{"formula": "WCSe", "case": "free-standing 2D crystal", "xc": "PBE", "density of states N(E) averaged over approximately EF ± 0.2 eV [states/eV per atom]": 0.306}